DFT results

crystal	symmetry	case	theory	result
TiAl3Co2Cu4	Amm2, orthorhombic	-	r²SCAN	crystallographic density Dx 6.797 g/cm^3; ⟨dNN⟩ 2.493 Å; length of lattice vector a 4.181 Å; b 4.185 Å; lattice parameter c 13.98 Å; mean bond length at the Ti site for 14-fold coordination 2.692 Å
orthorhombic SiSe2	-	Si-site Pd, on 1 of 16 sublattice sites	GW (G0W0 from r²SCAN)	calculated energy separation between the highest filled and lowest empty states 1.852 eV